First-principles data

Within r2SCAN+D3(BJ), Hf₂S₂Se₄Ti (space group P3m1) is found to have a volume per atom of 23.2 Å³ per atom. Within GGA-PBEsol, Ir₃PdY₄ (space group P4/mmm) is found to have a volume per atom of 19.7 Å³ per atom.